Computed values

α-Al2O3 (ion: Cu, by: interstitial, directions: 1) was studied in r²SCAN (on a learned potential's structures, which DFT didn't relax again where its forces were small, with any size correction from that potential's own relaxations), where its migration energy Em of Cu_i along the easiest route equals 1.80 eV.
Within HSE06, Cu1 Mg15 Ni16 O32 (I4/mmm) is found to have a mass density of 5.33 g/cm3 and an E_hull (compound itself excluded from the hull) of 4 meV/atom.
Within the study of doping limits (r²SCAN+rVV10, against HSE06's band edges), ordered MgSe0.5S0.5 (P4/mmm) is found to have a p-type doping limit above the VBM of 0.26 eV, an n-type doping limit (E_CBM − EF) of -0.15 eV and a max(n-type doping limit below CBM, p-type doping limit above VBM) of 0.26 eV.
As15 Ga15 Mn1 Se1 (Cm) was studied in r2SCAN, where its shear modulus G equals 43 GPa and its Young's modulus of elasticity equals 106 GPa.
Within r2SCAN, O4 Rh1 Ta1 (Pna2_1) is found to have a ΔEf of -2.2 eV/atom.
Within DD-RSH-CAM with spin-orbit coupling, La1 Nb3 O6 (P6_322) is found to have an offset of the lowest direct gap above the band gap calculated with DD-RSH-CAM of 0.12 eV.
Within HSE06, Ge1 Rb2 S3 (C2/m) is found to have a calculated smallest direct gap of 3.48 eV and a calculated band gap with SOC of 3.39 eV.
RbGaGe4Se10 (I-4) was studied in r²SCAN+rVV10, where its ΔEf equals -0.5 eV/atom.